Crystal; Symmetry; Method; Result
cubic K₃AgCl₄; Pm3̄m; GGA-PBEsol; compression modulus 24 GPa
rhombohedral Al4C3; R-3m; HSE; theoretical minimum direct band gap 2.936 eV